Calculations on PdSn$_{4}$ on top of CdZnTe$_{2}$(001) with r2SCAN with HSE06 band edges (remark: this method failed its lab check) yield an n-SBH of 0.73 eV and a p-SBH of 0.75 eV.
Calculations on Cmcm VB(111) on top of R3m KBrO$_{3}$(11$\bar{2}$0) with r2SCAN+rVV10 yield a minimum distance across the interface d$_{min}$ of 1.40 Å and a potential step due to the interface dipole of 0.65 eV.